First-principles data

[DFT-PBE] Na3FeO4 (space group Pmn21), +1.6% biaxial strain in the (001) plane, other dimensions held: net magnetic moment μ = 0.38 μB/atom